formula & space group & system & functional & remark & surface formation energy [J/m^2] \\
\hline
tetragonal Ni₂LaGe₂ & No. 139 & (100) surface plane, 8.3 Å film & r²SCAN & - & 1.33 \\
tetragonal Rh₂NdSi₂ & No. 139 & (100) surface plane, 4.0 Å film & PBE & doubtful: it includes the strain energy of another functional's geometry & 1.87 \\
In2PAs & R3m & (11-20) surface, 4.2 Å film & r²SCAN & - & 0.52 \\
L11 CuNi & No. 166 & (10-10) surface plane, 5.6 Å film & LDA & - & 2.55 \\